Compound	Symmetry	Theory	Result
Hf2Cu5Zn5	Pmmm	r2SCAN meta-GGA	Im ε_inter at ħω = 3 eV 10; Im ε_inter at ħω = 5 eV 10
Ge6Ir7Y4	No. 229	r2SCAN meta-GGA	Im ε_inter at ħω = 0.5 eV 31; Im ε_inter at ħω = 0.75 eV 16; Im ε_inter at ħω = 1 eV 5.6; Im ε_inter at ħω = 1.25 eV 8.5; Im ε_inter at ħω = 1.5 eV 11; Im ε_inter at ħω = 2 eV 17
CaCu6Mg6	No. 71	r2SCAN meta-GGA	Im ε_inter at ħω = 3 eV 6.6; Im ε_inter at ħω = 5 eV 3.2
P4Pd4Ti3	No. 6	r2SCAN meta-GGA	Im ε_inter at ħω = 3 eV 15; Im ε_inter at ħω = 5 eV 6.9
Ti4Sb3	I-43d	r2SCAN meta-GGA	Im ε_inter at ħω = 0.5 eV 59; Im ε_inter at ħω = 0.75 eV 39; Im ε_inter at ħω = 1 eV 38; Im ε_inter at ħω = 1.25 eV 28; Im ε_inter at ħω = 1.5 eV 17; Im ε_inter at ħω = 2 eV 15
Co3Sc2Zn	No. 166	r2SCAN meta-GGA	Im ε_inter at ħω = 0.5 eV 49; Im ε_inter at ħω = 0.75 eV 35; Im ε_inter at ħω = 1 eV 36; Im ε_inter at ħω = 1.25 eV 32; Im ε_inter at ħω = 1.5 eV 26; Im ε_inter at ħω = 2 eV 19
Mg3Ru2CuSn3	P-62m	r2SCAN meta-GGA	Im ε_inter at ħω = 0.5 eV 40; Im ε_inter at ħω = 0.75 eV 47; Im ε_inter at ħω = 1 eV 29; Im ε_inter at ħω = 1.25 eV 18; Im ε_inter at ħω = 1.5 eV 20; Im ε_inter at ħω = 2 eV 16
Au4CaGaZn2	No. 166	r2SCAN meta-GGA	Im ε_inter at ħω = 3 eV 6.1; Im ε_inter at ħω = 5 eV 4.4
Sc4P3	R-3m	r2SCAN meta-GGA	Im ε_inter at ħω = 0.5 eV 19; Im ε_inter at ħω = 0.75 eV 27; Im ε_inter at ħω = 1 eV 30; Im ε_inter at ħω = 1.25 eV 21; Im ε_inter at ħω = 1.5 eV 17; Im ε_inter at ħω = 2 eV 6.3
AgCa2NSr	No. 123	r²SCAN+rVV10	Im ε_inter at ħω = 3 eV 8.8; Im ε_inter at ħω = 5 eV 3.5
Au2Ba3Zn3	No. 63	r2SCAN meta-GGA	Im ε_inter at ħω = 3 eV 4.7; Im ε_inter at ħω = 5 eV 4.8
In2MgPdPt2Zr3	No. 38	r2SCAN meta-GGA	Im ε_inter at ħω = 0.5 eV 30; Im ε_inter at ħω = 0.75 eV 27; Im ε_inter at ħω = 1 eV 26; Im ε_inter at ħω = 1.25 eV 27; Im ε_inter at ħω = 1.5 eV 30; Im ε_inter at ħω = 2 eV 27
As2YbZn2	No. 164	r2SCAN meta-GGA	Im ε_inter at ħω = 0.5 eV 9.9; Im ε_inter at ħω = 0.75 eV 8.7; Im ε_inter at ħω = 1 eV 7.3; Im ε_inter at ħω = 1.25 eV 5.8; Im ε_inter at ħω = 1.5 eV 5.9; Im ε_inter at ħω = 2 eV 4.2
F6GaSr	No. 225	r2SCAN meta-GGA	Im ε_inter at ħω = 3 eV 0.00; Im ε_inter at ħω = 5 eV 0.00
ScTiCu4GaAl	P4/mmm	r2SCAN meta-GGA	Im ε_inter at ħω = 3 eV 14; Im ε_inter at ħω = 5 eV 13
InMg6Pd2	No. 71	r2SCAN meta-GGA	Im ε_inter at ħω = 3 eV 6.0; Im ε_inter at ħω = 5 eV 2.7
AlCr4Nb	No. 216	r2SCAN meta-GGA	Im ε_inter at ħω = 0.5 eV 23; Im ε_inter at ħω = 0.75 eV 56; Im ε_inter at ħω = 1 eV 49; Im ε_inter at ħω = 1.25 eV 57; Im ε_inter at ħω = 1.5 eV 63; Im ε_inter at ħω = 2 eV 33
PaPt2Zn	No. 166	r2SCAN meta-GGA	Im ε_inter at ħω = 0.5 eV 58; Im ε_inter at ħω = 0.75 eV 45; Im ε_inter at ħω = 1 eV 29; Im ε_inter at ħω = 1.25 eV 23; Im ε_inter at ħω = 1.5 eV 25; Im ε_inter at ħω = 2 eV 22
Ca2In3Sc	No. 65	r2SCAN meta-GGA	Im ε_inter at ħω = 3 eV 10; Im ε_inter at ħω = 5 eV 5.6
Al3Ca2Ir	No. 194	r2SCAN meta-GGA	Im ε_inter at ħω = 3 eV 12; Im ε_inter at ħω = 5 eV 6.0
Hf2NiW	No. 123	r2SCAN meta-GGA	Im ε_inter at ħω = 0.5 eV 63; Im ε_inter at ħω = 0.75 eV 52; Im ε_inter at ħω = 1 eV 35; Im ε_inter at ħω = 1.25 eV 27; Im ε_inter at ħω = 1.5 eV 25; Im ε_inter at ħω = 2 eV 20
CaGaRh2Sn	No. 129	r2SCAN meta-GGA	Im ε_inter at ħω = 0.5 eV 80; Im ε_inter at ħω = 0.75 eV 46; Im ε_inter at ħω = 1 eV 34; Im ε_inter at ħω = 1.25 eV 25; Im ε_inter at ħω = 1.5 eV 20; Im ε_inter at ħω = 2 eV 16
AuCu6	No. 166	r2SCAN meta-GGA	Im ε_inter at ħω = 0.5 eV 38; Im ε_inter at ħω = 0.75 eV 9.8; Im ε_inter at ħω = 1 eV 4.0; Im ε_inter at ħω = 1.25 eV 2.1; Im ε_inter at ħω = 1.5 eV 2.7; Im ε_inter at ħω = 2 eV 7.0
MgNZr3	No. 12	r2SCAN meta-GGA	Im ε_inter at ħω = 0.5 eV 46; Im ε_inter at ħω = 0.75 eV 39; Im ε_inter at ħω = 1 eV 32; Im ε_inter at ħω = 1.25 eV 29; Im ε_inter at ħω = 1.5 eV 23; Im ε_inter at ħω = 2 eV 20